1. Cu2CdSiS2Se2 (C2): DFT (PBEsol) (remark: doubtful) static dielectric constant ε0 11.8
2. ordered Al0.75In0.25N (P-43m): DFT (r2SCAN) static dielectric constant ε0 8.9
3. RbBa2TaO5 (Immm): DFT (PBEsol) (remark: doubtful: two programs disagree under PBEsol) static dielectric constant ε0 31.7
4. YSeF (C2/m): DFT (r2SCAN) static dielectric constant ε0 14.8
5. BeZn2S3 (Imm2): DFT (LDA) static dielectric constant ε0 8.4
6. KTlCu2BrCl3 (P1): DFT (PBEsol) static dielectric constant ε0 10.1
7. CdThF6 (Fm-3m): DFT (PBEsol) static dielectric constant ε0 5.7
8. Rb2AuI (R3m): DFT (PBEsol) static dielectric constant ε0 5.9